DFT results

monoclinic CoMnAsP7 in Cc, No. 9
functional: DFT-PBE
formation energy: -0.3 eV/atom

rhombohedral Ni2Co2IrSi10 in R3m, No. 160
functional: revTPSS
remark: doubtful: it includes the strain energy of another functional's geometry
formation energy: -0.5 eV/atom

tetragonal Rh2MnGe4 in P4/mmm, No. 123
functional: SevenNet-l3i5 (machine-learned potential)
formation energy: -0.2 eV/atom

B6P5As in Cm
functional: PET-MAD-S 1.6 (machine-learned potential)
formation energy: -0.4 eV/atom

rhombohedral MoNbS4 in R3m, No. 160
functional: PET-MAD-S 1.6 (machine-learned potential)
remark: doubtful: it includes the strain energy of another functional's geometry
formation energy: -1.1 eV/atom

rhombohedral Sn2InCuO6 in R3, No. 146
functional: DFT-PBEsol
formation energy: -1.4 eV/atom

rhombohedral Sn2CdCa4 in R-3m, No. 166
functional: DFT (LDA)
formation energy: -0.7 eV/atom

trigonal Hf2NaN3 in P-3m1, No. 164
functional: RPA@r2SCAN
remark: doubtful: it includes the strain energy of another functional's geometry
formation energy: -1.6 eV/atom

orthorhombic TaHfCrC3 in Imm2, No. 44
functional: mBEEF
remark: doubtful: it includes the strain energy of another functional's geometry
formation energy: -0.5 eV/atom

trigonal Zn2SrTe3 in P-3m1, No. 164
functional: WC
formation energy: -0.6 eV/atom

tetragonal Ni3PdPtFe5 in P4mm, No. 99
functional: N12
formation energy: 0.0 eV/atom

trigonal In2Cu3 in P-3m1, No. 164
functional: DFT-PBEsol
formation energy: 0.0 eV/atom

tetragonal Bi2AuCuBa4 in P4/mmm, No. 123
functional: DFT-HSE06
formation energy: -0.8 eV/atom

monoclinic HfSeTe in C2, No. 5
functional: HSE06+D3(BJ)
remark: doubtful: it includes the strain energy of another functional's geometry
formation energy: -1.0 eV/atom

RbLiZnTe2 in I-4m2
functional: DFT-PBEsol
formation energy: -0.8 eV/atom

monoclinic Rh4Ti4As3P in Pm, No. 6
functional: DFT-r2SCAN
formation energy: -1.0 eV/atom